Calculated properties

r2SCAN predicts that CaY₂Cu₄ (Immm) has a volume of 21 Å³ per atom. r2SCAN predicts that GdY₂Pd₃ (P4/mmm) has a magnetization M of 0.0 Bohr magnetons per atom. r²SCAN+rVV10 predicts that Tl2SrXeS2 (R-3m) has a volume of 35 Å³ per atom. r²SCAN predicts that N-doped Cu₂O (10^17.5 cm⁻³) grown at 890 °C with an anion share of 1 has an acceptor transition level relative to the VBM of 0.160 eV and a log10 of the number of compensating elementary charges per cm³ of 16.17. r2SCAN gives ZnCrO₄ (Cmcm) a theoretical band gap of 2.2 eV. HSE06 predicts that Li3AgTe2 (Ibam) has a theoretical band gap of 2.7 eV. B3LYP-D3(BJ) saddle energies with OrbMol vibrations in transition-state theory predicts that BCl₃ (temp. 100°C) has a log10 of the oxide selectivity of -4.95. r2SCAN predicts that CaSc₂S₄ (Fd-3m) has a crystallographic density D_x of 2.56 g cm⁻³, an energy relative to competing phases of 75 meV/atom and a cohesive energy E_c of 5.34 eV per atom. HSE06+D3 predicts that defect stannite HgGa₂S₄ has a theoretical smallest direct band-gap energy E_g,dir of 2.56 eV, a crystallographic density D_x of 5.15 g cm⁻³ and an energy relative to competing phases of 12 meV/atom. When HgGa2S4 (chalcopyrite type, I-4) is measured, the density is 4.95 g/cm³. When HgGa2S4 (thiogallate, I-4) is measured, the smallest direct gap is 2.84 eV (300 K, optical). r2SCAN predicts that BaAl₃ (I-4m2) (remark: the magnetic order is undecided) has a magnetization M of 0.1 Bohr magnetons per atom. r2SCAN gives NiRh₂Sb₂Te₄ (Pmn2₁) a volume of 23 Å³ per atom. RPBE gives a (111)-oriented surface of SmRu₂B₂ (Fddd) a RPBE energy barrier for dissociative chemisorption of N₂(g) of 0.64 eV, a dissociation barrier of adsorbed N₂ (RPBE) of 1.53 eV, a RPBE transition-state energy for N₂ dissociation of 0.64 eV, an adsorption energy of intact N₂ (RPBE) of -0.89 eV and an E_ads(dissociated N₂, adjacent fragments, RPBE) of -0.41 eV. r2SCAN gives CsGaF₄ (P4/mmm) a magnetization M of 0.0 Bohr magnetons per atom. r²SCAN+rVV10 predicts that CuAlSiSe₄ (I-4) has a magnetization M of 0.0 Bohr magnetons per atom. PBE gives CsRh₂TlPb₅ (Cmmm) a theoretical band gap of 0.0 eV. r²SCAN, with faces that a learned potential relaxed and DFT didn't gives NiPdF₄ (Cmmm) an E_f (5 nm NP, from slabs relaxed by MLIP, not DFT) of -1.742 eV per atom.